According to HSE06, as a correction to r2SCAN+rVV10, tetragonal Zn8SnS8Cl4 (001) (P-42m) has a HSE06 ionisation potential (IP) for the lowest-energy facet of 7.64 eV and an electron affinity (EA) from the HSE06 hybrid functional of 4.53 eV.

According to HSE06, as a correction to r2SCAN+rVV10, tetragonal NaLiAc2O2Te2 (001) (P4/nmm) has a HSE06 ionisation potential (IP) for the lowest-energy facet of 3.80 eV and an electron affinity (EA) from the HSE06 hybrid functional of 0.65 eV.

According to HSE06, as a correction to r2SCAN+rVV10, the (010) surface of Cd5(SH)2S3BrCl (Pmn21) (remark: edges about 2.0 eV higher on a face of like energy) has a HSE06 ionisation potential (IP) for the lowest-energy facet of 8.24 eV and an electron affinity (EA) from the HSE06 hybrid functional of 5.90 eV.

At the HSE06, as a correction to r2SCAN+rVV10 level, orthorhombic MgCd3Te4 (100) (Amm2) shows a HSE06 ionisation potential (IP) for the lowest-energy facet of 5.88 eV and an electron affinity (EA) from the HSE06 hybrid functional of 3.96 eV.

At the HSE06, as a correction to r2SCAN level, triclinic BaSn2O5 (001) (P-1) shows a HSE06 ionisation potential (IP) for the lowest-energy facet of 4.82 eV and an electron affinity (EA) from the HSE06 hybrid functional of 0.52 eV.

At the HSE06, as a correction to r2SCAN+rVV10 level, orthorhombic InNHBr (010) (Pmn21) shows a HSE06 ionisation potential (IP) for the lowest-energy facet of 7.17 eV and an electron affinity (EA) from the HSE06 hybrid functional of 4.55 eV.

According to HSE06, as a correction to r2SCAN, orthorhombic RaGe2O5 (001) (Cmce) has a HSE06 ionisation potential (IP) for the lowest-energy facet of 5.44 eV and an electron affinity (EA) from the HSE06 hybrid functional of 1.66 eV.

According to HSE06, as a correction to r2SCAN+rVV10, trigonal YIrW3Se12 (0001) (P312) has a HSE06 ionisation potential (IP) for the lowest-energy facet of 5.91 eV and an electron affinity (EA) from the HSE06 hybrid functional of 4.53 eV.